Simulation summary

According to GGA-PBEsol, the band of the antisymmetric Si-O stretch of OH bonded to Si (mixed with the bend of OH bonded to Si; one mode per cell) at the reacting site after the step O-H* + SiMe3Cl → O-SiMe3* + HCl on a-SiO2 terminated by OH at an areal density of 4.1 nm⁻² (1.5 nm² cell) (remark: not checked against measurements; one small patch, and a learned potential made the glass; the product may have lower forms) has an infrared band strength per cell for out-of-plane polarisation of 6.6 km/mol.